Calculated properties

Zn2SnPbAs2Sb2 (C2) by r2SCAN -> mean distance from Sn to its 4 nearest neighbours 2.738 Å, mean distance from Pb to its 4 nearest neighbours 2.822 Å
CdZn3STe3 (Pm), neutral V_{Te} (site 6 of 6), 32-atom cell, from the pure elements by r2SCAN+D3(BJ) -> defect formation energy 3.59 eV
Ta3W2 (I4/mmm), neutral V_{Ta} (8-fold site), 25-atom cell, W-rich by PBEsol -> defect formation energy 5.04 eV
GaAl3As2PBi (Cm) by GFN1-xTB (tight binding) -> shear modulus (Hill average) 21.43 GPa, Young's modulus (Hill average) 56.56 GPa, highest zone-centre vibration of the computed cell 338.0 cm⁻¹, energy of mixing from GaAl3P3Bi and GaAl3As3Bi in the R3m structure -10.26 meV/atom, Poisson's ratio (Hill average) 0.320, longitudinal speed of sound in a polycrystal 4.277 km/s
HfV6Sn6 (P6/mmm), (10-11) surface, 4.1 Å film by r2SCAN -> mean distance to the nearest neighbour 2.592 Å, distance between the film's outermost nuclei 3.813 Å, shortest distance between two atoms 2.338 Å
Cd2HgS3 (Cmc21), (010) face, 10.8 Å film by HSE06 -> surface energy 0.29 J/m2
Cd5OS4 (I-4m2), P substituting for S (site 2 of 2), 1 in 12 by SOGGA -> net spin moment of the cell 1 μB, largest spin moment on one atom 0.236 μB
Li2SiSe3 (Cmc21) by DD-RSH-CAM -> calculated band gap 3.75 eV